DFT results

Within r2SCAN meta-GGA, RuGe2 in C2/m (at 15 GPa) is found to have a lowest optical phonon at the zone centre (negative if imaginary) of 140.8 cm⁻¹. Hf2Zr2S3Se5 in P3m1 (+3% biaxial strain in the (0001) plane) was studied in TASK, where its calculated band gap equals 1.37 eV.